r2SCAN meta-GGA run on Fe3Ni in P63/mmc, (0001) surface finished: work function = 5.0 eV
r2SCAN meta-GGA run on (310)-oriented CoFe2Ir3 surface in Cmmm, no. 65 finished: work function = 4.4 eV
r2SCAN meta-GGA run on Co4Ni3B3 in P63mc, (10-10) surface finished: work function = 4.8 eV
r2SCAN meta-GGA run on (001)-oriented B3CoTa3 surface in Cmcm, no. 63 finished: work function = 4.2 eV
r2SCAN meta-GGA run on TiTa2W2B4C3 in P-6m2, (11-20) surface finished: work function = 4.6 eV
r2SCAN meta-GGA run on (021)-oriented OSc2Zr surface in Cmmm, no. 65 finished: work function = 3.2 eV
r2SCAN meta-GGA run on PdSi2P3 in Imm2, (100) surface finished: work function = 5.3 eV
r2SCAN meta-GGA run on (100)-oriented N2TiV surface in I4_1/amd, no. 141 finished: work function = 2.9 eV
r2SCAN meta-GGA run on (0001)-oriented ilmenite CoMnO3 surface finished: work function = 4.5 eV
r2SCAN meta-GGA run on (01-18)-oriented C5Ti3W4 surface in R-3m, no. 166 finished: work function = 3.9 eV
r²SCAN+rVV10 run on TiTe3 in P21/m, (10-1) surface finished: work function = 4.6 eV
r2SCAN meta-GGA run on (311)-oriented Co2InTi surface in Fm-3m, no. 225 finished: work function = 4.0 eV
r2SCAN meta-GGA run on (01-11)-oriented Sn2Sr surface in P-3m1, no. 164 finished: work function = 4.0 eV
r2SCAN meta-GGA run on (101)-oriented CaFeMnN4Nb surface in P-42_1m, no. 113 finished: work function = 3.0 eV
r2SCAN meta-GGA run on (11-20)-oriented Al4Cr4NbV3 surface in P-3m1, no. 164 finished: work function = 4.7 eV
r2SCAN meta-GGA run on (10-14)-oriented Al4MnNi3 surface in R-3m, no. 166 finished: work function = 4.2 eV
r2SCAN meta-GGA run on CoZn in P4/mmm, (101) surface finished: work function = 4.8 eV
DFT (PBEsol) run on (111)-oriented CMnMo surface in P2_1/c, no. 14 finished: work function = 4.0 eV
r2SCAN meta-GGA run on (211)-oriented B2 cobalt monoaluminide surface in Pm-3m, no. 221 finished: work function = 4.6 eV
r2SCAN meta-GGA run on (111)-oriented Pd12VY3 surface in Im-3m, no. 229 finished: work function = 4.2 eV
r2SCAN meta-GGA run on (01-12)-oriented Ba6Ir5Ni5O30Rb4 surface in P-3m1, no. 164 finished: work function = 4.5 eV
r2SCAN meta-GGA run on Co2MnSi in Imm2, (010) surface finished: work function = 4.5 eV
r2SCAN meta-GGA run on (121)-oriented C4Mn4Y surface in I4/m, no. 87 finished: work function = 4.0 eV
r2SCAN meta-GGA run on VRu3Si2 in P-3m1, (10-12) surface finished: work function = 4.7 eV
r2SCAN meta-GGA run on (11-20)-oriented Co5Ni surface in P-3m1, no. 164 finished: work function = 4.9 eV
r2SCAN meta-GGA run on YFe3Si2 in P6/mmm, (21-31) surface finished: work function = 3.8 eV
r2SCAN meta-GGA run on (10-10)-oriented As2PtY2 surface in P6_3/mmc, no. 194 finished: work function = 3.9 eV
r2SCAN meta-GGA run on (111)-oriented Ta3W surface in P4/nmm, no. 129 finished: work function = 4.4 eV
r2SCAN meta-GGA run on (210)-oriented OsPaY surface in Pnma, no. 62 finished: work function = 3.5 eV
r2SCAN meta-GGA run on (011)-oriented GeSn surface in Pnnm, no. 58 finished: work function = 4.5 eV
r2SCAN meta-GGA run on (121)-oriented AlMnTa surface in Imma, no. 74 finished: work function = 4.3 eV
r2SCAN meta-GGA run on CrRu3Si2 in P-3m1, (10-10) surface finished: work function = 4.4 eV